Compound, Symmetry, Case, Method, Remark, Result
PtTl2, "P63/mmc, no. 194", (10-11)-oriented surface, r2SCAN, perhaps lowered by a distortion, surface energy 0.19 J/m2
TiTa2Sb, "P4/nmm, no. 129", -, r2SCAN, -, net magnetic moment μ 0.00 μB/atom
ScHfVAl3, "R3m, no. 160", (12-32)-oriented surface, r2SCAN, -, surface energy 1.92 J/m2
Ta4C2As, "P63/mmc, no. 194", -, PBEsol, -, atomic volume 13.8 Å³ per atom
In3SbSe3, P3m1, -, r2SCAN+rVV10, -, net magnetic moment μ 0.00 μB/atom
FeNiPt, Imm2, -, r2SCAN, -, bulk modulus K 216 GPa
K4Ti9Sb6Te6, "Pm, no. 6", -, r2SCAN+rVV10, the magnetic order is undecided, maximum atomic magnetic moment μ_max 1.25 μ_B; magnetization 0.01 T; absolute value of the spin polarization at E_F 4 %
Sc5AsS6, "P1, no. 1", (2-11)-oriented surface, r2SCAN, -, surface energy 0.58 J/m2
B4As3P, "Pmc21, no. 26", -, r2SCAN, -, crystal density 4.72 g/cc; formation energy with respect to competing phases 31 meV per atom; energy of cohesion 4.77 eV atom⁻¹
RhSn2, "I4/mcm, no. 140", (110)-oriented surface, r2SCAN, -, surface energy 0.82 J/m2
BaPtSi, P213, -, PBEsol, -, E_form -0.99 eV atom⁻¹
LiZn6IO4F12, "Pmmm, no. 47", (010)-oriented surface, r2SCAN+rVV10, from the mean of two faces 0.8 eV apart, ionization energy (IE) calculated with a semilocal XC functional 8.54 eV; semilocal EA 6.87 eV
W2C, "Pbcn, no. 60", -, r2SCAN, -, net magnetic moment μ 0.00 μB/atom
CuV13Mo14O77, R3, -, HSE06, -, calculated electronic band gap E_g with SOC included 0.79 eV
Y3CBi, Cmmm, (100) surface, r2SCAN, -, surface energy 0.91 J/m2
KTi6Sb8, P6/mmm, -, r2SCAN, -, area-weighted mean surface energy from the Wulff construction 0.28 J/m2; Wulff area ratio A_{hkl}/A_total for the dominant form 74 %; particle flatness (Wulff model) 6; crystal elongation from the Wulff construction 1; sphericity (Wulff construction) 0.57; energy of formation for a particle 5 nanometres in size -0.402 eV atom⁻¹
MgCdZn3O5, "P21/c, no. 14", -, HSE06, -, calculated VBM–CBM gap 2.60 eV
Cs3Zn3As2P, "Cmcm, no. 63", -, r2SCAN, -, net magnetic moment μ 0.00 μB/atom
PbBiCrO4, "P42/m, no. 84", -, r2SCAN, -, E_form -1.68 eV atom⁻¹
ScGeSe3, P-31m, -, r2SCAN+rVV10, -, E_form -1.11 eV atom⁻¹
CuAu-ordered Ga0.5Al0.5As, "P-4m2, no. 115", -, DD-r2SCANH with spin-orbit coupling, -, calculated VBM–CBM gap 1.84 eV
Mn2In2O7, "Fd-3m, no. 227", (110)-oriented surface, r2SCAN, may be polar, surface energy 1.63 J/m2
Sr5Au2O7, "C2/m, no. 12", -, r2SCAN, -, net magnetic moment μ 0.00 μB/atom
Na26ScNb7O32, "P1, no. 1", -, r2SCAN, -, extraction voltage of the most weakly bound Na atom 1.33 V; effective volume of the most weakly bound Na atom 10.4 Å^3; E_b of the most loosely bound Na atom 1.33 eV; change in total magnetic moment of the cell on removing one Na atom 1 μ_B; onset potential for sodium extraction 1.33 V